Calculated properties

According to PBE0, a complex of N incorporated on the O sublattice and Si incorporated on the Y sublattice in cubic yttria [Ia-3] has a (4+/3+) CTL above the VBM of 2.03 eV, a (3+/2+) CTL above the VBM of 2.34 eV, a (2+/+) CTL above the VBM of 2.41 eV, a (+/0) CTL above the VBM of 2.72 eV and a (0/2-) CTL above the VBM of 5.26 eV. At the r2SCAN with HSE06 band edges level, CdBeS2 [I-42d] shows a p-type limit of EF − EV of -0.12 eV and an n-type pinning energy below the conduction band minimum of 0.41 eV.